Simulation summary

AlPd$_2$ (space group Pnma) by LDA -> density of states N(E) averaged over approximately E$_F$ ± 0.4 eV 0.370 states/eV per atom
In$_3$Co$_2$ (space group P$\bar{3}$m1), Fe atom occupying a Co lattice site ($\mathrm{Fe_{Co}}$), substituted fraction x = 1/12 by r2SCAN (remark: doubtful: the cells may differ in a second way, such as a distortion that only some of them made, so their differences needn't come from the stated change) -> density of states N(E) averaged over approximately E$_F$ ± 0.4 eV 0.542 states/eV per atom, spin polarisation near the Fermi level -47.15 %, cell spin magnetic moment 14.72 μ_B, max. atomic spin moment m$_s$ 2.820 μ_B